* monoclinic bismuth chromite: r²SCAN magnetisation μ_0M computed with the r²SCAN functional 0.00 T
* trigonal Mn₁₁Pb₂As₆ (space group P-3m1): r²SCAN magnetisation μ_0M computed with the r²SCAN functional 0.00 T
* hexagonal Mn₄PbAs₂ (space group P6₃/mmc): r²SCAN magnetisation μ_0M computed with the r²SCAN functional 0.00 T
* rhombohedral ThZr₂Fe₉ (space group R-3m): r²SCAN magnetisation μ_0M computed with the r²SCAN functional 1.17 T
* orthorhombic W₂MnB₄ (space group Immm): r²SCAN magnetisation μ_0M computed with the r²SCAN functional 0.00 T
* rhombohedral YFe₃ (space group R-3m): r²SCAN magnetisation μ_0M computed with the r²SCAN functional 1.21 T
* tetragonal La₃Mn₂N₆ (space group I4/mmm): r²SCAN magnetisation μ_0M computed with the r²SCAN functional 0.00 T
* Mn2GaPo (space group P4/nmm): r²SCAN magnetisation μ_0M computed with the r²SCAN functional 0.00 T
* tetragonal FeCu (space group P4/mmm): r²SCAN magnetisation μ_0M computed with the r²SCAN functional 1.44 T
* La3Co14Ir (space group P-62m): r²SCAN magnetisation μ_0M computed with the r²SCAN functional 0.99 T, self-consistent r2SCAN anisotropy field 8.0 T, upper bound on (BH)_max from self-consistent r2SCAN 193 kJ/m³, magnetic hardness parameter κ (self-consistent r2SCAN) 2.01
* trigonal MnCr₂VTe₆ (space group P-31m): r²SCAN magnetisation μ_0M computed with the r²SCAN functional 0.56 T, self-consistent r2SCAN anisotropy field 16.4 T, upper bound on (BH)_max from self-consistent r2SCAN 62 kJ/m³, magnetic hardness parameter κ (self-consistent r2SCAN) 3.83
* tetragonal LaMnCoSi₂ (space group P4/nmm): r²SCAN magnetisation μ_0M computed with the r²SCAN functional 0.00 T
* hexagonal dicobalt boride (space group P6₂22): r²SCAN magnetisation μ_0M computed with the r²SCAN functional 1.23 T
* orthorhombic iron platinum (space group Imma): r²SCAN magnetisation μ_0M computed with the r²SCAN functional 1.48 T, self-consistent r2SCAN anisotropy field 16.1 T, upper bound on (BH)_max from self-consistent r2SCAN 436 kJ/m³, magnetic hardness parameter κ (self-consistent r2SCAN) 2.33
* rhombohedral Co₄Pt₃Sb (space group R-3m): r²SCAN magnetisation μ_0M computed with the r²SCAN functional 0.02 T
* hexagonal Y₄Co₁₉Ir (space group P-6m2): r²SCAN magnetisation μ_0M computed with the r²SCAN functional 1.08 T, self-consistent r2SCAN anisotropy field 15.9 T, upper bound on (BH)_max from self-consistent r2SCAN 232 kJ/m³, magnetic hardness parameter κ (self-consistent r2SCAN) 2.71
* hexagonal Hf₄Fe₇Co (space group P-62m): r²SCAN magnetisation μ_0M computed with the r²SCAN functional 0.99 T
* LaMn2PN (space group Cmcm): r²SCAN magnetisation μ_0M computed with the r²SCAN functional 0.00 T
* tetragonal FeNi₃ (space group I4/mmm): r²SCAN magnetisation μ_0M computed with the r²SCAN functional 1.38 T, self-consistent r2SCAN anisotropy field -0.9 T, upper bound on (BH)_max from self-consistent r2SCAN 0 kJ/m³, magnetic hardness parameter κ (self-consistent r2SCAN) 0.00
* CaCu5-type YFe5 (space group P6/mmm): r²SCAN magnetisation μ_0M computed with the r²SCAN functional 1.59 T
* inverse trirutile Cr₂WO₆ (space group P4₂/mnm): r²SCAN magnetisation μ_0M computed with the r²SCAN functional 0.00 T